Computed values

DFT-PBEsol run on tetragonal ordered InP0.5As0.5 [P-4m2], +2% uniaxial strain along [001] finished: lowest q = 0 optical phonon frequency ν_opt (minus sign if imaginary) = 56.43 cm⁻¹